Computed values

carbon-alloyed rutile TiO₂ containing 1 C in place of Ti per 16 formula units, stress-free, space group Cm, the ideal rutile cell's axes a ≤ b | r2SCAN+rVV10 (remark: not checked against measurements; the cell is polar, so this may be a frozen ferroelectric's response; undoped rutile TiO2 comes out much too soft; includes local shifts around the defects) | ionic polarization from formal charges: 22.5 μC/cm²
rutile TiO₂ supercell (16 formula units) with 3 V and 1 Li substituting for Ti atoms, lowest-energy configuration found, relaxed to zero stress, space group P1, parent rutile axes with a ≤ b | GGA-PBEsol (remark: not checked against measurements; functionals disagree on whether it's polar; the cell is polar, so this may be a frozen ferroelectric's response; undoped rutile TiO2 comes out much too soft; includes local shifts around the defects) | ionic polarization from formal charges: 20.0 μC/cm²
perovskite-type CaTiO₃ in which indium replaces 1 of the titanium atoms and fluorine replaces 1 of the oxygen atoms in 8 formula units, most favorable arrangement found, cell and ions relaxed, space group P1, referred to pseudo-cubic axes a ≤ b ≤ c | r2SCAN+rVV10 (remark: not checked against measurements; functionals disagree on how polar it is; the cell is polar, so this may be a frozen ferroelectric's response; includes local shifts around the defects) | ionic polarization from formal charges: 6.7 μC/cm²
perovskite BaZrO₃ with 1 Y substituting for Zr and 1 H interstitial per 8 formula units, most favorable arrangement found, cell and ions relaxed, space group P1, referred to pseudo-cubic axes a ≤ b ≤ c | DFT-LDA (remark: not checked against measurements; the cell is polar, so this may be a frozen ferroelectric's response; includes local shifts around the defects) | ionic polarization from formal charges: 2.7 μC/cm²
perovskite (BaZrO₃)_8 cell with Zr occupying 1 of the Ba positions and 1 more left vacant, lowest-energy configuration found, zero stress, Pmm2, pseudocubic axes a ≤ b ≤ c | GGA-PBEsol (remark: not checked against measurements; the cell is polar, so this may be a frozen ferroelectric's response; includes local shifts around the defects) | ionic polarization from formal charges: 23.5 μC/cm²
perovskite SrZrO3 with 1 Ga for Zr and 1 F for O in 8 formula units, lowest arrangement found, stress-free, space group P1, pseudocubic axes a ≤ b ≤ c | r2SCAN+rVV10 (remark: not checked against measurements; the cell is polar, so this may be a frozen ferroelectric's response; includes local shifts around the defects) | ionic polarization from formal charges: 1.5 μC/cm²
perovskite-type CaTiO₃ in which neodymium replaces 2 of the calcium atoms and aluminum replaces 2 of the titanium atoms in 8 formula units, one quasi-random atomic arrangement, vanishing stress tensor, symmetry Pm, pseudo-cubic axes a, b, c from shortest to longest | DFT-LDA (remark: not checked against measurements; the perovskite cell's tilts and polarity may come from its cation order; the cell is polar, so this may be a frozen ferroelectric's response; includes local shifts around the defects) | ionic polarization from formal charges: 2.5 μC/cm²
rutile TiO₂ with 4 Ti replaced by V, plus 1 Ti vacancy, per 12 formula units, lowest-energy configuration found, relaxed to zero stress, space group P1, parent rutile axes with a ≤ b | GGA-PBEsol (remark: not checked against measurements; the cell is polar, so this may be a frozen ferroelectric's response; undoped rutile TiO2 comes out much too soft; includes local shifts around the defects) | ionic polarization from formal charges: 23.2 μC/cm²
rutile TiO2 with 2 Y for Ti and 1 W for Ti in 16 formula units, lowest arrangement found, stress-free, space group P1, the ideal rutile cell's axes a ≤ b | GGA-PBEsol (remark: not checked against measurements; the rutile cell can't hold a distortion that may lower it; the cell is polar, so this may be a frozen ferroelectric's response; undoped rutile TiO2 comes out much too soft; includes local shifts around the defects) | ionic polarization from formal charges: 14.6 μC/cm²
rutile TiO₂ with 2 Ga_Ti and 1 V_O per 8-f.u. cell, most energetically favorable configuration examined, (101) film epitaxially constrained to the MoO₂ lattice, symmetry P1, ideal rutile parent-cell axes | DFT-LDA (remark: not checked against measurements; for one orientation of the dopants; the film keeps a shear from its dopants' order; undoped rutile TiO2 comes out much too soft; includes local shifts around the defects) | ionic polarization from formal charges: 13.8 μC/cm²
perovskite-type CaTiO₃ in which zinc replaces 1 of the titanium atoms and lanthanum replaces 2 of the calcium atoms in 8 formula units, most favorable arrangement found, cell and ions relaxed, space group P1, referred to pseudo-cubic axes a ≤ b ≤ c | DFT-LDA (remark: not checked against measurements; the perovskite cell's tilts and polarity may come from its cation order; the cell is polar, so this may be a frozen ferroelectric's response; includes local shifts around the defects) | ionic polarization from formal charges: 4.9 μC/cm²
In-substituted BaZrO₃ perovskite (2 In replacing Zr, 1 O vacancy, 8-f.u. cell), lowest-energy configuration found, zero stress, Pmm2, pseudocubic axes a ≤ b ≤ c | GGA-PBEsol (remark: not checked against measurements; the cell is polar, so this may be a frozen ferroelectric's response; includes local shifts around the defects) | ionic polarization from formal charges: 2.4 μC/cm²
rutile TiO₂ supercell (16 formula units) with 1 Y and 1 P substituting for Ti atoms, lowest-energy configuration found, relaxed to zero stress, space group P1, parent rutile axes with a ≤ b | r2SCAN+rVV10 (remark: not checked against measurements; the rutile cell can't hold a distortion that may lower it; the cell is polar, so this may be a frozen ferroelectric's response; undoped rutile TiO2 comes out much too soft; includes local shifts around the defects) | ionic polarization from formal charges: 10.6 μC/cm²